Task: estimate the DFT (r2SCAN) result for C14 Nb2Ni3Si.
Answer: formation energy -0.50 eV per atom